DFT results

- amorphous InGaZnO4 of low density (5.53 g/cm³), O atom (bonded to 1 Ga and 3 Zn; 2.91 Å from the defect) at interstitial H (charge +1; as a hydroxyl; nearest metals Ga at 2.4 Å, Ga at 2.6 Å, Zn at 2.6 Å, Zn at 2.9 Å and Ga at 3.0 Å): DFT (r2SCAN) (remark: such values missed their lab check; a learned potential made the glass) quadrupole coupling C_Q of ¹⁷O -3.77 MHz, field-gradient asymmetry η 0.57